## K2Pd3As (potassium palladium arsenide) (R-3m, No. 166), (10-11)-oriented surface
DFT (r2SCAN) results
work function: 1.47 eV

## BaIrSi3 (barium iridium silicide) (I4mm, No. 107), (100)-oriented surface
DFT (PBE) results
work function: 3.46 eV

## RuO2 (ruthenium oxide) (P42/mnm, No. 136), (100)-oriented surface
DFT (PBE) results
work function: 5.70 eV
lab value: RuO2 (P42/mnm): work function 5 eV

## intermetallic Zr5Sn4 (P63/mcm, No. 193), (11-22)-oriented surface
DFT (r2SCAN) results
work function: 4.09 eV

## BaNi2Si2 (barium nickel silicide) (I4/mmm, No. 139), (001)-oriented surface, spin polarization neglected
r2SCAN+rVV10 results
work function: 1.65 eV

## intermetallic Ta6Bi (P4/nmm, No. 129), (001)-oriented surface
r2SCAN+rVV10 results
work function: 4.28 eV

## intermetallic Ta2MoAu (Fm-3m, No. 225), (110)-oriented surface
r2SCAN+rVV10 results
work function: 4.80 eV

## intermetallic SrPd3 (Pm-3m, No. 221), (210)-oriented surface
DFT (r2SCAN) results
work function: 3.32 eV